Calculated properties

Task: estimate the DFT (r2SCAN) result for a neutral missing niobium atom (VNb) in Ge23 Nb49 (space group Pm).
Answer: change of the net moment by a vacancy 0.00 μB

Q: What does r²SCAN+U give for the (0001) Co1 O3 Ti1 surface (space group R$\bar{3}$) (on: anion)?
A: The adsorption energy of H on an anion is 0.54 eV.

Task: estimate the DFT (r2SCAN) result for Hg6 N8 Zr13 (space group R$\bar{3}$m).
Answer: density 9.48 g/cm³, energy above competing phases 25 meV/atom, cohesive energy 5.52 eV/atom and states at Fermi level 0.43 per eV per atom

Task: estimate the DFT (r2SCAN) result for Fe8 Ru1 Si8 W7 (space group F$\bar{4}$3m).
Answer: largest atomic moment 0.87 μB, magnetisation 0.00 T and lead of parallel spins over the best other order -21 meV per magnetic atom

Q: What does DFT (r2SCAN) give for N5 Y6 (space group C2/m)?
A: The density is 5.61 g/cm³, the energy above competing phases is 10 meV/atom, the cohesive energy is 6.20 eV/atom and the states at Fermi level is 0.19 per eV per atom.

Task: estimate the r²SCAN+rVV10 result for the (001) surface of KW2O4F5 (space group I-42m).
Answer: semilocal electron affinity 5.23 eV and semilocal ionisation energy 9.30 eV

Task: estimate the DFT (r2SCAN) result for CsPt5Ga8 (space group P4/mmm).
Answer: formation energy -0.55 eV/atom

Task: estimate the r²SCAN+rVV10 result for the (0001) surface of LiMg2AsI2 (space group P-3m1).
Answer: ionization energy 5.09 eV

Task: estimate the DFT (PBEsol) result for the (331) V1 W1 surface (space group Fd$\bar{3}$m).
Answer: work function 4.50 eV

Task: estimate the r²SCAN+rVV10 result for S6 Sb1 Sc3 (space group R$\bar{3}$).
Answer: volume 22.1 Å³/atom

Q: What does r²SCAN+rVV10 give for zinc-blende BAs?
A: The density is 5.23 g/cm³, the energy above competing phases is 7 meV/atom and the cohesive energy is 4.80 eV/atom.
In the lab, it shows a density of 5.22 g/cm³.

Task: estimate the DFT (r2SCAN) result for Fe2 Mn1 Sn3 (space group Cmmm).
Answer: shear modulus 53 GPa and Young's modulus 126 GPa

Task: estimate the DFT (r2SCAN) result for Rh3 Se8 (space group R$\bar{3}$).
Answer: bulk modulus 87 GPa

Q: What does DFT (r2SCAN) give for Ga1 Mg1 Ni1 (space group P4/nmm)?
A: The formation energy is -0.28 eV/atom.

Q: What does DFT (r2SCAN) give for the (110) surface of NaBa2OsO6 (space group Fm-3m)?
A: The work function is 4.00 eV.

Q: What does DFT (r2SCAN) give for Nb2 Ni3 Si1 (space group P4$_3$32)?
A: The density is 8.36 g/cm³, the energy above competing phases is 15 meV/atom, the cohesive energy is 5.74 eV/atom and the states at Fermi level is 0.63 per eV per atom.

Task: estimate the DFT (r2SCAN) result for the (0001) Al2 Hg1 S3 surface (space group P$\bar{3}$m1) (another cut).
Answer: surface energy 0.17 J/m2

Q: What does hybrid DFT (HSE06) give for C1 N4 Si2 (space group Aea2)?
A: The formation energy is -0.69 eV/atom.

Q: What does DFT (r2SCAN) give for the (210) surface of orthorhombic MgSiN2 (space group Pna21) (remark: may be polar)?
A: The surface energy is 2.33 J/m2.

Q: What does DFT (r2SCAN) give for La1 Na1 O4 Si1 (space group Pnma)?
A: The volume is 13.3 Å³/atom.

Task: estimate the r²SCAN+U result for O9 Th2 V2 (space group Cmce).
Answer: shear modulus 30 GPa and Young's modulus 83 GPa

Q: What does r²SCAN+rVV10 give for ordered SnTe$_{0.25}$Se$_{0.75}$ (space group Cmc2$_1$)?
A: The formation energy is -0.42 eV/atom.

Task: estimate the r²SCAN+rVV10 result for Bi7 Se11 (space group P3m1).
Answer: density 7.42 g/cm³, energy above competing phases 39 meV/atom, cohesive energy 3.03 eV/atom and states at Fermi level 0.23 per eV per atom

Q: What does DFT (r2SCAN) give for Bi14SnTcAs8S12 (space group P3m1)?
A: The bulk modulus is 28 GPa.

Q: What does DFT (r2SCAN) give for the (10$\bar{1}$0) Be1 Ru3 surface (space group P6$_3$/mmc)?
A: The work function is 4.88 eV.

Q: What does r²SCAN0 give for Au1 O32 Sr16 Zr7 (space group P$\bar{1}$)?
A: The volume is 15.1 Å³/atom.

Q: What does hybrid DFT (HSE06) give for Al1 Cu1 Mg1 Se4 Zn1 (space group I$\bar{4}$)?
A: The calculated band gap is 2.53 eV.

Q: What does DFT (r2SCAN) give for Ba3 Ca2 Cu1 O13 V3 (space group P6$_3$/m)?
A: The net magnetic moment is 0.00 μB/atom.

Task: estimate the DFT (r2SCAN) result for a neutral missing aluminum atom (VAl) in Al12 Hf35 N25 (space group C2/m) (Al-rich).
Answer: formation energy 0.86 eV

Q: What does r²SCANh give for Co4 Cr1 Mn3 S8 (space group P$\bar{4}$)?
A: The net magnetic moment is 0.44 μB/atom.

Task: estimate the DFT (r2SCAN) result for the (112) Ag1 Ca1 O4 P1 surface (space group Cmcm) (remark: perhaps lowered by a distortion).
Answer: surface energy 0.66 J/m2

Task: estimate the r²SCANh result for Au1 Ga14 In1 O24 (space group P1).
Answer: calculated band gap with spin-orbit coupling 2.28 eV, density 6.37 g/cm³ and energy above competing phases 51 meV/atom